DFT results

| crystal | system | method | shortest bond from adsorbate N to surface Ir [Å] |
|---|---|---|---|
| HNEtMe adsorbed on Ir(111), with a quarter layer of O in fcc hollows (2×2) | molecular adsorption, coverage 0.98 nm⁻² | vdW-DF2 | 2.34 |